Cs4MnSbCl12 in P4/mmm by r2SCAN+U+rVV10 => slope of Eg versus pressure -84.7 meV/GPa, theoretical hydrostatic deformation potential of the gap (dE_g/dlnV) 1.20 eV, slope of ln(magnetic moment) vs. ln(volume) 0.05, bulk modulus (K) 14.1 GPa
tetragonal LaB2C2 in No. 127 by r2SCAN meta-GGA => g(EF) 0.18 per eV per atom
triclinic C13H10Cl2N2PdS in No. 2 by r2SCAN+rVV10 => average electron effective mass 29.00 m_e
Ba3Fe2HfO8 in P-3m1 by r2SCAN+U => DOS effective mass md* of the conduction band 9.7 m_e, effective conduction band density of states (300 K) 7.5e+20 cm^-3, energy separation to the next conduction band of the same spin 0.00 eV, mh* 6.4 m_e, effective hole mass for density of states calculations 12 m_e, effective density of states in the valence band at 300 K 1e+21 cm^-3
hexagonal Ti4ZnInO2 in No. 187 by r2SCAN meta-GGA => In quadrupolar coupling constant CQ (absolute value) 372 MHz, highest pure quadrupole resonance frequency of indium 62.0 MHz, EFG tensor eigenvalue Vzz for O -0.74 ×10²¹ V/m², EFG asymmetry (O) 0.00, O quadrupolar coupling constant CQ (absolute value) 0.459 MHz, highest pure quadrupole resonance frequency of oxygen 0.138 MHz
U4As3N4 in Amm2 by r2SCAN meta-GGA => cell volume per atom 18 A^3/atom
tetragonal BaNd2FeS5 in No. 140 by r2SCAN meta-GGA => average electron effective mass 4.30 m_e
orthorhombic Zr2ZnAl in No. 65 by r2SCAN meta-GGA => g(EF) 0.69 per eV per atom
triclinic KUI2Br8 in No. 2 by r2SCAN+rVV10 => convex hull distance ΔE_hull 42 meV/atom, E_coh 2.84 eV atom⁻¹, D_calc 4.06 g/cm³, SOC-corrected formation energy -1.048 eV atom⁻¹
triclinic triiron tetraselenide in No. 2 by r2SCAN meta-GGA => mean Fe Bader volume 11.1 Å3, mean Se Bader volume 27.8 Å3
rhombohedral Sr3CaY3Se8 in No. 166 by r2SCAN+rVV10 => cell volume per atom 28 A^3/atom
hexagonal Zr6CoSn2 in No. 189 by r2SCAN meta-GGA => shortest Zr–Co bond length 2.59 angstrom, shortest Zr–Sn bond length 3.01 angstrom
monoclinic BiGaRh2S6 in No. 11 by r2SCAN meta-GGA => Ga quadrupolar coupling constant CQ (absolute value) 22.7 MHz, highest pure quadrupole resonance frequency of gallium 12.8 MHz
rhombohedral FeAl(BO3)2 in No. 148 by HSE06 hybrid DFT => size of the largest magnetic moment inside any iron atomic sphere 4.13 μB
cubic NbNiCuZn in No. 216 by r2SCAN meta-GGA => interband contribution to ε2 at 0.5 eV 17, interband contribution to ε2 at 0.75 eV 64, interband contribution to ε2 at 1 eV 45, interband contribution to ε2 at 1.25 eV 33, interband contribution to ε2 at 1.5 eV 24, interband contribution to ε2 at 2 eV 25
Tl3Cu2SnBr9 in P-3m1 by r2SCAN+rVV10 => plasma frequency ωp 1.73 eV, RMS Fermi velocity 3.89 ×10⁵ m/s, product of resistivity and mean free path 70.2 ×10⁻¹⁶ Ω m², minimum plasma frequency 1.49 eV, Drude plasma energy (maximum over directions) 1.84 eV, ρ0λ along the best axis 64.9 ×10⁻¹⁶ Ω m²
monoclinic RbCuSbCl5 in No. 15 by r2SCAN+rVV10 => mean Bader effective charge QB of Rb 0.88 e, mean Bader effective charge QB of Cu 0.70 e, mean Bader effective charge QB of Sb 1.66 e, mean Bader effective charge QB of Cl -0.65 e
tetragonal MgIr4ZnGa2 in No. 123 by r2SCAN meta-GGA => formation energy -0.5 eV atom⁻¹
orthorhombic Cu5As in No. 65 by r2SCAN meta-GGA => mean Bader effective charge QB of Cu 0.09 e, mean Bader effective charge QB of As -0.44 e
cubic Zn3MnS4 in No. 215 by r2SCAN meta-GGA => cell volume per atom 20 A^3/atom
orthorhombic Ag2CuF5 in No. 55 by r2SCAN+U => Ag 4d partial density of states at the Fermi level per eV per Ag atom 0.62, Cu 3d partial density of states at the Fermi level per eV per Cu atom 0.71, F 2p partial density of states at the Fermi level per eV per F atom 0.24
tetragonal ScZrTaO6 in No. 102 by r2SCAN meta-GGA => shear modulus 102 GPa, E-modulus 263 GPa, lateral contraction ratio ν 0.29, D_calc 6.26 g/cm³, bulk modulus (K) 211 GPa, A^U 1.6
tetragonal Fe3Ir4 in No. 139 by r2SCAN meta-GGA => net magnetic moment μ 0.4 Bohr magnetons per atom
tetragonal Ca2AuZn3Ge4 in No. 115 by r2SCAN meta-GGA => interband contribution to ε2 at 0.5 eV 76, interband contribution to ε2 at 0.75 eV 37, interband contribution to ε2 at 1 eV 24, interband contribution to ε2 at 1.25 eV 18, interband contribution to ε2 at 1.5 eV 15, interband contribution to ε2 at 2 eV 19
LiYNiGe in F-43m by r2SCAN meta-GGA => average electron effective mass 0.67 m_e
monoclinic LiSr2IO6 in No. 12 by r2SCAN meta-GGA => b-axis hole effective mass 1.7 m_e, mh* (3° from c) 2.0 m_e, hole mass 3° off the bc-plane normal 3.7 m_e
triclinic Ti4VO8 in No. 1 by r2SCAN+U => shortest Ti–O bond length 1.80 angstrom, shortest V–O bond length 2.04 angstrom
tetragonal YSc4Cu5 in No. 123 by r2SCAN meta-GGA => EFG tensor eigenvalue Vzz for Y -5.41 ×10²¹ V/m², EFG asymmetry (Y) 0.00
tetragonal Ba2In5Ge3 in No. 115 by r2SCAN meta-GGA => bandwidth of hyperbolic dispersion 0.06 eV, average interband ε₂ between 800 and 2500 nm 37
tetragonal SmPS4 in No. 142 by r2SCAN meta-GGA (remark: 4f levels left out) => slope of Eg versus pressure 34.3 meV/GPa, theoretical hydrostatic deformation potential of the gap (dE_g/dlnV) -1.44 eV, theoretical direct band gap deformation potential ∂Eg,dir/∂ln V -1.56 eV, bulk modulus (K) 41.9 GPa
tetragonal Sr3GeO5 in No. 108 by r2SCAN meta-GGA => shear modulus 51.3 GPa, E-modulus 127 GPa, lateral contraction ratio ν 0.24, D_calc 5.18 g/cm³, bulk modulus (K) 82.1 GPa, A^U 0.29
tetragonal ScSn in No. 141 by r2SCAN meta-GGA => EFG tensor eigenvalue Vzz for Sc 0.24 ×10²¹ V/m², EFG asymmetry (Sc) 0.00, Sc quadrupolar coupling constant CQ (absolute value) 1.29 MHz, highest pure quadrupole resonance frequency of scandium 0.277 MHz, EFG tensor eigenvalue Vzz for Sn 23.2 ×10²¹ V/m², EFG asymmetry (Sn) 0.00